First-principles data

rev-vdW-DF2//r²SCAN+rVV10 gives the etch step *In + *PH2 + HF(g) → *In-F + PH3(g) (HF turning PH2 into PH3; once the site has reacted with 2 HF) on clean InP(110) surface (simulation cell of 1.47 nm²) (remark: not checked against measurements; a better way to the gas may need less) a desorption energy E_des of the volatile product of 1.06 eV.
HSE06-D3(BJ)//r²SCAN+rVV10 with a ωB97M-V cluster correction predicts that the reaction N-H* + Sn(iPr)(NMe2)3 → N-Sn(iPr)(NMe2)2* + HNMe2 (first ligand exchange) on β-Si3N4(0001) with 6.0 NH2 and 6.0 NH per nm² (1.50 nm² cell) (remark: not checked against measurements; includes a rearrangement after desorption) has an E_des of the gas-phase product of -0.52 eV.
rev-vdW-DF2//r²SCAN+rVV10 predicts that the etch step *Ga + *SbH2 + HCl(g) → *Ga-Cl + SbH3(g) (HCl turning SbH2 into SbH3; once the site has reacted with 2 HCl) on clean GaSb(110) surface (simulation cell of 1.58 nm²) (remark: not checked against measurements; a better way to the gas may need less) has a desorption energy E_des of the volatile product of 0.66 eV.
rev-vdW-DF2//r²SCAN+rVV10 gives the etch step (*O)3SiCl + HF(g) + HF(g) → (*O)2SiClF + *OH + HF(g) (HF breaking the Si-O back bond, with a second HF as the proton's relay) on α-cristobalite SiO2(101) surface with a coverage of 4.9 Cl/nm² (simulation cell of 1.63 nm²) (remark: not checked against measurements; a better way to the gas may need less) a desorption energy E_des of the volatile product of 0.16 eV.
rev-vdW-DF2//r²SCAN+rVV10 predicts that the etch step (*Ge)2GeI2 → the surface without it + GeI2(g) (GeI2 leaving; once the site has reacted with 1 HI) on Ge(111), with one H on each top Ge atom (1.25 nm² cell) (remark: r2SCAN+rVV10 missed its lab check on desorption; the product is barely a minimum) has a desorption energy of the volatile product of 0.54 eV.
HSE06-D3(BJ)//r²SCAN+rVV10 predicts that the etch step *Zn + *OH + HF(g) → *Zn-F + H2O(g) (HF turning OH into H2O, with its F going to Zn) on amorphous InGaZnO4 with an OH coverage of 6.9 nm⁻² (surface area of 1.16 nm² per cell) (remark: not checked against measurements; a better way to the gas may need less; one patch of a glass that a learned potential made; the surface is metastable, as it has a lower form) has a desorption energy of the volatile product of 1.44 eV.
rev-vdW-DF2//r²SCAN+rVV10 gives the etch step *OH + *OH → *O + H2O(g) (H2O forming from OH and a neighbouring OH; once the site has reacted with 2 HF) on ZnO(10-10) (wurtzite, P6_3mc, clean surface) (simulation cell of 1.34 nm²) (remark: not checked against measurements; a better way to the gas may need less; includes a rearrangement after desorption) a desorption energy E_des of the volatile product of 1.60 eV.
HSE06-D3(BJ)//r²SCAN+rVV10 gives the etch step *TiF + *O + HF(g) + H2O(g) → *TiF-F + *O-H + H2O(g) (HF splitting its H-F bond over TiF and O, with H2O as the proton's relay) on F-terminated rutile TiO2(110) with terminal and bridging fluorine densities of 5.2 and 5.2 nm⁻², respectively (surface area of 1.15 nm² per cell) (remark: not checked against measurements; a better way to the gas may need less; sensitive to the slab's thickness; the product is barely a minimum; the surface is metastable, as it has a lower form) a desorption energy of the volatile product of 0.59 eV.
RPBE//r²SCAN+rVV10 gives the etch step (*Si)SiCl3 + Cl(g) → *Si• + SiCl4(g) (Cl• breaking the last Si-Si back bond; once the site has reacted with 2 Cl2) on Si0.5Ge0.5(100)(2×1) with one Cl per dimer atom (initial bond lengths of one Si at the site: Si–Cl 2.05, 2.06 and 2.06 Å, Si–Si 2.46 Å, 1.22 nm² surface cell) (remark: not checked against measurements; includes the strain of a crowded layer; one random arrangement of the alloy) a desorption energy of the volatile product of -0.21 eV.